evGW0@r²SCAN gives K2ZnO2 [Ibam] a theoretical bandgap energy of 4.40 eV.
r²SCAN+D3(BJ)-ATM predicts that MgGa2SiSb4 [I-42m] has a theoretical bandgap energy of 0.63 eV.
PBEsol predicts that MgPd2Al [Fm-3m] has a theoretical bandgap energy of 0.00 eV.
B3LYP gives CN [Pnnm] (uniaxial strain ∥ [010]: -0.5%) a theoretical bandgap energy of 5.77 eV.
HSE06 predicts that MoAg2 [R-3m] has a theoretical bandgap energy of 0.00 eV.
r2SCAN predicts that LiZrRuSb [F-43m] has a theoretical bandgap energy of 1.48 eV.
HSE06 predicts that CuInAg [P2_1/m] (same cell size and shape as CuInSn) has a theoretical bandgap energy of 0.00 eV.
HSE06 gives Ta2Ti4CN2 [C2] a theoretical bandgap energy of 0.00 eV.
GLLB-SC gives ordered PtSe0.5S0.5 [Fmmm] (uniaxially strained by -2.25% along [100], zero transverse strain) a theoretical bandgap energy of 0.44 eV.
PBEsol gives Ni3In2Ge [P6/mmm] (under biaxial strain of -2.4% in the (11-20) plane, other dimensions fixed) a theoretical bandgap energy of 0.00 eV.
HSEsol predicts that BeZn3S4 [P-43m] has a theoretical bandgap energy of 3.88 eV.
MS0 gives ordered Mg0.5Hg0.5Te [P-4m2] a theoretical bandgap energy of 0.86 eV.